First-principles data

crystal & symmetry & system & functional & static permittivity & experimental value \\
\hline
monoclinic AlLuO$_{3}$ & P2$_{1}$/m & - & r²SCAN & 9 & AlLuO3 (orthorhombic, Pnma): static permittivity = 12 (film, accumulation capacitance) \\
hexagonal OSrTeZn & P6$_{3}$mc & (10$\bar{1}$0) biaxial strain, ε$_{∥}$ = +1.5%, ε$_{⊥}$ = 0 & PBEsol & 12 & - \\
Na5BrI4 & I4/mmm & - & PBEsol & 9 & - \\
tetragonal GaInLi$_{2}$Te$_{4}$ & I$\bar{4}$ & - & r²SCAN+D3(BJ) & 9 & - \\